First-principles data

Formula	Space group	System	Theory	Remark	Specific surface energy [J/m²]
Ga4AlAs5	I-4	(100) surface, 13.5 Å film	PBE	doubtful: it includes the strain energy of another functional's geometry	0.90
CoNiSi4	Pmmn	(100) surface, 7.5 Å film	LDA	doubtful: it includes the strain energy of another functional's geometry	1.88
Sr2Ca2SiGe	Pmn21	(100) surface, 9.8 Å film	PET-OMAD-S+D3(BJ) (machine-learned potential)	-	0.98
hexagonal La<sub>3</sub>Sc	P6<sub>3</sub>/mmc, no. 194	(0001) slab, film 11.3 angstroms in thickness	PBE	doubtful: it includes the strain energy of another functional's geometry	0.78
rhombohedral SnCSi<sub>6</sub>	R3m, no. 160	(11-20) slab, film 3.8 angstroms in thickness	PBEsol	doubtful: it includes the strain energy of another functional's geometry	0.90
hexagonal CaGa<sub>2</sub>	P6<sub>3</sub>/mmc, no. 194	(10-10) slab, film 15.3 angstroms in thickness	PBEsol	-	1.46
W5Mo	Cmmm	(010) surface, 6.7 Å film	EAM (force field)	-	2.50
trigonal GaAl<sub>2</sub>P<sub>3</sub>	P3m1, no. 156	(11-20) slab, film 3.9 angstroms in thickness	PET-OMAD-S+D3(BJ) (machine-learned potential)	-	1.07